[HSEsol] Hg3 Mn1 Se4 [P-43m, #215], under biaxial strain of +0.5% in the (111) plane: net magnetization = 0.62 μB per atom
[mTASK] N1 O1 Sc1 V1 [P4/mmm, #123], in the LuVNO lattice: net magnetization = 0.00 μB per atom
[MS0] Ag2 Cu1 Ni1 O4 [P2/m, #10], under biaxial strain of +1% in the (001) plane: net magnetization = 0.34 μB per atom
[SCAN+rVV10] KFeO6Br [P312], at 5 GPa: net magnetization = 0.22 μB per atom
[PBEsol+SOC] Fe1 Ir4 [C2/m, #12]: net magnetization = 0.00 μB per atom
[DFT-PBEsol] Co1 Mn1 Pd2 [I4/mmm, #139]: net magnetization = 1.53 μB per atom
[rVV10] Hf1 Re1 S2 Se2 [P-3m1, #164]: net magnetization = 0.14 μB per atom
[hybrid DFT (HSE06)] Rh1 Sn5 U1 [P4/mmm, #123]: net magnetization = 0.36 μB per atom
[LDA+U] Cl1 Cr2 I1 Se2 [Pmm2, #25], under biaxial strain of +3% in the (001) plane: net magnetization = 1.01 μB per atom
[DFT-PBEsol] Hf1 O8 Ta1 Ti2 [C2/m, #12], under biaxial strain of +1.5% in the (001) plane: net magnetization = 0.08 μB per atom
[DFT-PBEsol] Co1 Cu1 [R-3m, #166], at 10 GPa: net magnetization = 0.75 μB per atom
[DFT-PBEsol] Ni1 O6 Pb2 W1 [C2/m, #12]: net magnetization = 0.20 μB per atom
[WC] Al3 Co1 Ni2 [P3m1, #156]: net magnetization = 0.24 μB per atom
[optB88-vdW] Fe6 Ga1 Sn1 [P-6m2, #187]: net magnetization = 1.67 μB per atom
[revPBE0] Ag2 Cu1 Fe1 O8 P2 [P-4, #81], ε_[001] = +1.5%, uniaxial (remark: doubtful: it relaxed to a cell whose proportions differ from the given one's by over 8%): net magnetization = 0.36 μB per atom
[DFT-PBEsol] C1 Co1 Cr1 Fe1 Y1 [Pmmm, #47], under biaxial strain of -4.5% in the (001) plane: net magnetization = 0.28 μB per atom
[optB88-vdW] Ru4CoAu4 [I4/mmm], -1.2% biaxial strain in the (100) plane: net magnetization = 0.34 μB per atom
[rVV10] Co2 Fe1 Nb1 [P4/mmm, #123] (remark: not the ground state): net magnetization = 1.32 μB per atom
[OFR2] Ag1 Mn1 S2 [R3m, #160], in the AgMnSe2 lattice: net magnetization = 1.00 μB per atom
[DFT (r2SCAN)] Cr1 S1 [P63/mmc, #194]: net magnetization = 0.00 μB per atom
[hybrid DFT (HSE06)] Ag1 Cu5 Ni2 [C2/m, #12], ε_[001] = +1%, uniaxial: net magnetization = 0.19 μB per atom
[DFT (r2SCAN)] Co2 Pd1 Pt1 [P4/mmm, #123], ε_[001] = -1%, uniaxial: net magnetization = 1.21 μB per atom
[rMS-RPBEl] Al5 Mn3 [P4/mmm, #123]: net magnetization = 0.49 μB per atom
[DFT-PBEsol] TaNi7 [Fm-3m], -1.5% uniaxial strain along [110] (remark: doubtful): net magnetization = 0.06 μB per atom